Computed values

HSE06 hybrid DFT run on VGa4O8 in C2/m (remark: the magnetic order is undecided) finished: largest atomic moment = 0.80 μB, magnetisation = 0.08 T, lead of parallel spins over the best other order = 0.0 meV per magnetic atom
r2SCAN meta-GGA run on CoSeS in P213 finished: largest atomic moment = 1.08 μB, magnetisation = 0.25 T, size of the spin polarisation at Fermi level = 100 %, lead of parallel spins over the best other order = 87 meV per magnetic atom
r²SCAN+U run on V3BaO8 in P2_1/m finished: largest atomic moment = 0.68 μB, magnetisation = 0.00 T, lead of parallel spins over the best other order = -2 meV per magnetic atom
r²SCAN+U run on Ti3O(PO4)3 in P21/m finished: largest atomic moment = 0.68 μB, magnetisation = 0.00 T, lead of parallel spins over the best other order = -28 meV per magnetic atom
r2SCAN meta-GGA run on CoTeO4 in P2_1/c finished: largest atomic moment = 2.57 μB, magnetisation = 0.00 T, lead of parallel spins over the best other order = -24 meV per magnetic atom
DFT (PBEsol) run on Co7Ti in Fm-3m finished: largest atomic moment = 1.50 μB, magnetisation = 1.14 T, size of the spin polarisation at Fermi level = 53 %, lead of parallel spins over the best other order = 35 meV per magnetic atom
r²SCAN+U+rVV10 run on CuY2Ge4O12 in P-1 (remark: the magnetic order is undecided) finished: largest atomic moment = 0.74 μB, magnetisation = 0.05 T, lead of parallel spins over the best other order = 0.0 meV per magnetic atom
r2SCAN meta-GGA run on inverse perovskite SnEu3O finished: largest atomic moment = 6.68 μB, magnetisation = 1.95 T, size of the spin polarisation at Fermi level = 97 %, lead of parallel spins over the best other order = 27 meV per magnetic atom
r2SCAN meta-GGA run on Ni3Co3Fe in P6_3/m finished: largest atomic moment = 2.98 μB, magnetisation = 1.58 T, size of the spin polarisation at Fermi level = 54 %, lead of parallel spins over the best other order = 97 meV per magnetic atom
HSE06 hybrid DFT run on Fe2P2O7 in P2_1/c finished: largest atomic moment = 3.41 μB, magnetisation = 0.00 T, lead of parallel spins over the best other order = -3 meV per magnetic atom
r2SCAN meta-GGA run on CoNi6Al in P4/mmm finished: largest atomic moment = 2.10 μB, magnetisation = 0.72 T, size of the spin polarisation at Fermi level = 63 %, lead of parallel spins over the best other order = 16.7 meV per magnetic atom
r²SCAN+U run on Ruddlesden-Popper Mn2K3F7 finished: largest atomic moment = 4.22 μB, magnetisation = 0.00 T, lead of parallel spins over the best other order = -28 meV per magnetic atom